DFT results

We ran LAK + Landauer transport on interstitial F at the Σ3 (112)[1-10] symmetric tilt grain boundary in CsCl-type RuAl (2.29 solute atoms per nm²) (remark: the same calculation in r2SCAN missed its lab check on pure metals' clean boundaries; may not be converged) and found that its solute-induced increase in specific grain boundary resistance is 0.332 fΩ m², its resistance-area product is 1.03 fΩ m², its mean reflection coefficient for electrons is 58.4 % and its area-normalised Landauer conductance, G/A is 0.5678 ×10¹⁵ S/m².
When the titanium-containing Σ = 13 (510)[001] symmetrical tilt boundary in body-centred cubic Mo (Mo-site substitution, solute areal density 1.32 nm⁻²) is calculated with PBEsol + Landauer transport (remark: the same calculation in r2SCAN missed its lab check on pure metals' clean boundaries; may not be converged), the solute-induced increase in specific grain boundary resistance is 0.049 fΩ m², the resistance-area product is 0.609 fΩ m², the mean reflection coefficient for electrons is 43.7 % and the area-normalised Landauer conductance, G/A is 0.7164 ×10¹⁵ S/m².
We ran LAK + Landauer transport on an interstitial B solute at the (011) twin grain boundary in C54-type TiSi2 (3.53 solute atoms per nm², with a the shortest axis and c the longest) (remark: the same calculation in r2SCAN missed its lab check on pure metals' clean boundaries; may not be converged) and found that its solute-induced increase in specific grain boundary resistance is 1.12 fΩ m², its resistance-area product is 1.94 fΩ m², its mean reflection coefficient for electrons is 54.4 % and its area-normalised Landauer conductance, G/A is 0.2807 ×10¹⁵ S/m².
We ran LAK + Landauer transport on Cl substituting for Si at the (112)[1-10] symmetric tilt grain boundary in C11b MoSi2 (4.89 solute atoms per nm²) (remark: the same calculation in r2SCAN missed its lab check on pure metals' clean boundaries; may not be converged; sensitive to the cell, as the crystal has few channels) and found that its solute-induced increase in specific grain boundary resistance is 6.2 fΩ m², its resistance-area product is 22.6 fΩ m², its mean reflection coefficient for electrons is 72.4 % and its area-normalised Landauer conductance, G/A is 0.03211 ×10¹⁵ S/m².
We ran LAK + Landauer transport on Mo at the (10-12)[1-210] symmetric tilt grain boundary in hcp Ru (substituting for Ru, 1.46 solute atoms per nm²) (remark: the same calculation in r2SCAN missed its lab check on pure metals' clean boundaries; may not be converged) and found that its solute-induced increase in specific grain boundary resistance is 0.002 fΩ m², its resistance-area product is 0.552 fΩ m², its mean reflection coefficient for electrons is 49.1 % and its area-normalised Landauer conductance, G/A is 0.8900 ×10¹⁵ S/m².
When Sn at the Σ5 (210)[001] symmetric tilt grain boundary in fcc Rh (substituting for Rh, 1.24 solute atoms per nm²) is calculated with PBEsol + Landauer transport (remark: the same calculation in r2SCAN missed its lab check on pure metals' clean boundaries; may not be converged), the solute-induced increase in specific grain boundary resistance is 0.061 fΩ m², the resistance-area product is 0.379 fΩ m², the mean reflection coefficient for electrons is 47.0 % and the area-normalised Landauer conductance, G/A is 1.240 ×10¹⁵ S/m².
When interstitial O at the asymmetric 35.4° grain boundary (1 -4 1)/(-11 -4 5) (Σ27) in bcc W (site ranked 3 of 88 from the most stable by a learned potential, 0.78 solute atoms per nm²) is calculated with r2SCAN + Landauer transport (remark: this method missed its lab check on pure metals' clean boundaries), the solute-induced increase in specific grain boundary resistance is 0.089 fΩ m², the resistance-area product is 1.54 fΩ m², the mean electron reflectivity seen from the (1 -4 1) grain is 57.4 %, the mean electron reflectivity seen from the (-11 -4 5) grain is 56.4 % and the area-normalised Landauer conductance, G/A is 0.3691 ×10¹⁵ S/m².
When C at the Σ7 (111) twist grain boundary in fcc Cu (solute in interstitial positions, 2.58 per nm² of boundary area) is calculated with LAK + Landauer transport (remark: the same calculation in r2SCAN missed its lab check on pure metals' clean boundaries; the solute changed the boundary's structure; may not be converged), the solute-induced increase in specific grain boundary resistance is 0.303 fΩ m², the resistance-area product is 0.408 fΩ m², the mean reflection coefficient for electrons is 31.3 % and the area-normalised Landauer conductance, G/A is 0.7660 ×10¹⁵ S/m².